Simulation summary

Within rev-vdW-DF2, AlH2(hfac) adsorbed on Al/Cu-terminated θ-CuAl2(101) (hfac: hexafluoroacetylacetonate) is found to have a change in zero-point vibrational energy (ZPVE) upon adsorption of -0.03 eV, an adsorbate net charge from Bader charge analysis of -1.57 e, a ΔΦ$_{ads}$ at an area of 1.88 nm² per adsorbate of 0.25 eV and a largest harmonic frequency of the adsorbed species of 3101 cm-1.